Computed values

formula & symmetry & case & functional & remark & result \\
\hline
monoclinic HfO2 & P21/c & Cd on Hf's site & r2SCAN with HSE06 band edges + a polaron self-interaction correction & a charge may not be stable; the host's gap may be too narrow; the carriers probably lie mostly on the host's atoms & (2-/-) charge transition level above the VBM 1.30 eV; (2-/-) charge transition level below the CBM 4.38 eV \\
gas-phase dissociative ionization e⁻ + TeMe(vinyl) → Te(vinyl)⁺ + CH3 + 2 e⁻ & - & - & ωB97M-V//ωB97X-D3(BJ) & not checked against measurements & thermochemical threshold at 0 K 10.47 eV \\